Simulation summary

Task: estimate the DFT (PBE) result for Sc2InGaO6 (Cm) (Cm order with 57% unlike pairs) (remark: doubtful: the cells may differ in a second way, such as a distortion that only some of them made, so their differences needn't come from the stated change).
Answer: energy relative to the Cm order with 29% unlike pairs -32.07 meV/atom